r²SCAN ΔSCF on r²SCAN+rVV10 geometries gives a surface Rh atom (bonded to 9 Rh, and to Si of the adsorbate; 0.1 Å above the adsorbate-free surface's top heavy atom) beside intact adsorbed SiH2 on adsorbate-free Rh (111) facet (adsorption density 1.01 nm⁻²) (remark: its lab check passed, but had no case like this; partly dissociated, with a bond stretched by over 18%; at best metastable, as a reacted form is lower) a Rh 3d5/2 binding energy (referenced to the Fermi level, calibrated to one measured line) of 306.99 eV, a Rh 3d5/2 binding energy shift relative to the substrate peak of -0.23 eV, an initial-state contribution to the Rh 3d5/2 core-level shift relative to the substrate peak of -0.42 eV and a Rh 3d5/2 core-level shift from the substrate line (final-state part only) of 0.19 eV.